DFT results

## CdZnTe2 in P-4m2, Hg substituting for Zn, 1 in 8
r²SCAN results
ΔE_sub: 0.73 eV

## Sr5Au4Ge in P4/mmm, La substituting for Sr (site 3 of 3), 1 in 20
r²SCAN+D3(BJ) results
remark: doubtful
ΔE_sub: -0.34 eV

## alpha-CdP₂, Cd-site Mg, 1 in 8
r²SCAN+rVV10 results
ΔE_sub: -0.86 eV

## La2Pd4GaAs3 in C222, Au substituting for Pd (site 3 of 3), 1 in 12
r²SCAN results
ΔE_sub: 0.75 eV

## trigonal HfZr₂TiSe₈ in P3m1, Zr-site In (site 1 of 2), 1 in 8
PET-OMAD-S+D3(BJ) (machine-learned potential) results
ΔE_sub: 3.68 eV

## tetragonal La₂Rh₃ZnP₄ in P-4m2, Zn-site Li, 1 in 4
GGA-PBEsol results
ΔE_sub: -0.75 eV

## monoclinic AgCu₇ in P2/m, Cu-site Cd (site 5 of 5), 1 in 28
r²SCAN+D3(BJ)-ATM results
remark: doubtful: it includes the strain energy of another functional's geometry
ΔE_sub: 0.22 eV

## stannite-type Cu₂HgSnTe₄, Sn-site Co, 1 in 4
GGA-PBEsol results
ΔE_sub: 1.08 eV

## tetragonal Hf₂IrNi₃Si₄ in P-4m2, Ni-site Co (8-fold site), 1 in 12
GGA-PBEsol results
ΔE_sub: -0.15 eV

## tetragonal Hf₂Co₆B in P4/mmm, Hf-site vanadium, 1 in 8
r²SCAN+rVV10 results
remark: doubtful
ΔE_sub: 1.09 eV

## Cs2Cd2AsBi in P4mm, Al substituting for Cd, 1 in 8
vdW-DF2 results
remark: doubtful: it includes the strain energy of another functional's geometry
ΔE_sub: -0.14 eV

## monoclinic Li₃HTeO₄ in P2₁/m, Li-site Pb (site 1 of 2), 1 in 12
PET-OMat-S+D3(BJ) (machine-learned potential) results
ΔE_sub: 3.49 eV

## Ta2Nb2MoSe10 in Cm, Bi substituting for Se (site 8 of 10), 1 in 30
rVV10 results
ΔE_sub: 1.71 eV

## sulphotsumoite (Bi₃Te₂S), Bi-site Zn (next to 3 S), 1 in 18
r²SCAN+D3(BJ) results
remark: doubtful
ΔE_sub: -0.06 eV

## tetragonal MgCd₅Te₆ in P-4m2, Te-site Se (site 1 of 3), 1 in 12
HSE06 results
ΔE_sub: -0.25 eV

## orthorhombic Ga₅As₃Te₃ in Pmm2, Ga-site Cd (next to 3 As and 1 Te), 1 in 15
GGA-PBEsol results
ΔE_sub: 0.40 eV

## Pd3Cu3In2 in Pmmm, Pb substituting for In, 1 in 8
r²SCAN+SOC results
remark: doubtful: it includes the strain energy of another functional's geometry
ΔE_sub: 1.20 eV

## A15 Nb3Si in Pm-3n, Mg substituting for Si, 1 in 8
r²SCAN results
ΔE_sub: 2.64 eV

## triclinic In₅AlPSb₅ in P1, In-site Cd (site 2 of 5), 1 in 20
HSE06 results
ΔE_sub: 0.50 eV

## tetragonal LiCaUF₈ in I-4, U-site Ti, 1 in 4
r²SCAN results
ΔE_sub: 3.99 eV

## triclinic AuCuSn₂ in P-1, Au-site In (site 1 of 2), 1 in 6
GGA-PBEsol results
ΔE_sub: 0.88 eV

## rhombohedral Sr₃WO₆ in R-3, W-site Ta (site 1 of 2), 1 in 4
LDA results
remark: doubtful: it includes the strain energy of another functional's geometry
ΔE_sub: 0.12 eV

## cubic Nb₂MoCo in Fm-3m, Nb-site Cr, 1 in 16
GGA-PBEsol results
ΔE_sub: 0.87 eV

## ZrSnPt3Se10 in P3m1, Bi substituting for Se (site 7 of 10), 1 in 30
optB88-vdW results
remark: doubtful: it includes the strain energy of another functional's geometry
ΔE_sub: 0.59 eV

## tetragonal Ti₄Nb₄Rh in I4/mmm, Nb-site vanadium, 1 in 12
r²SCAN results
ΔE_sub: 0.12 eV

## rhombohedral SrY₂Al₉ in R-3m, Sr-site Ba, 1 in 4
SevenNet-0 (machine-learned potential) results
ΔE_sub: 0.04 eV

## Pt2Al3 in P-3m1, V substituting for Al (11-fold site), 1 in 27
GGA-PBEsol results
ΔE_sub: 1.85 eV

## CaGeO3 perovskite in Pnma, Pb substituting for Ge, 1 in 8
r²SCAN-L results
remark: doubtful: it includes the strain energy of another functional's geometry
ΔE_sub: 3.17 eV

## tetragonal MgLaPdSi₂ in I-4m2, Si-site As, 1 in 10
optB88-vdW results
remark: doubtful: it includes the strain energy of another functional's geometry
ΔE_sub: -0.56 eV

## hexagonal TiMo₂TaS₈ in P-6m2, Mo-site Re, 1 in 6
r²SCAN+rVV10 results
ΔE_sub: 1.44 eV

## monoclinic Ga₇AlN₅P₃ in Pm, N-site C (site 1 of 5), 1 in 10
r²SCAN results
ΔE_sub: 1.98 eV

## double perovskite Sr₂AlTaO₆ in Fm-3m, Sr-site Ca, 1 in 8
r²SCAN+D3(BJ)-ATM results
ΔE_sub: 0.34 eV